First-principles data

| compound | symmetry | system | theory | remark | result |
|---|---|---|---|---|---|
| cobalt monosilicide | P213 | H at a vacancy trap on the Si sublattice, nearest neighbors of H: 3 Co | r²SCAN | not checked against measurements | binding energy of interstitial hydrogen to the vacancy excluding ZPE (positive for attraction) 1.39 eV; E_b of interstitial H to the vacancy (with ZPE, E_b > 0 for attraction) 1.41 eV |
| tantalum | P42/mnm | H bound to a monovacancy, lowest-energy Ta site, H coordinated by 4 Ta | r²SCAN | - | binding energy of interstitial hydrogen to the vacancy excluding ZPE (positive for attraction) 0.23 eV; E_b of interstitial H to the vacancy (with ZPE, E_b > 0 for attraction) 0.29 eV |
| Ta4N3 | I4/mmm | H trapped at a vacancy of N, the lowest of the inequivalent N sites, H next to 6 Ta | RPBE on rescaled r²SCAN geometries | not checked against measurements; a site further from the vacancy may bind it more | binding energy of interstitial hydrogen to the vacancy excluding ZPE (positive for attraction) -0.05 eV; H–vacancy binding energy (relative to interstitial H, positive for attraction, with r2SCAN ZPE correction) -0.10 eV |